DFT results

tetragonal AlInMnTe₄ (space group I4̄); r²SCAN+rVV10 and PBEsol+U; electronic permittivity 8.44; ionic permittivity 2.52; refractive index 2.91; birefringence 0.033; reflectance below the gap 0.238; electronic polarisability 39.5 Å³ per formula unit
Y3IrO7 (space group Cmcm); HSE; electronic permittivity 5.03; refractive index 2.24; birefringence 0.041; reflectance below the gap 0.147; electronic polarisability 19.5 Å³ per formula unit